Calculated properties

[HSE] Pd4NiAlP in P4/mmm, neutral Ni interstitial, 28-atom cell: density of states within about 0.4 eV of the Fermi energy = 0.213 states/eV per atom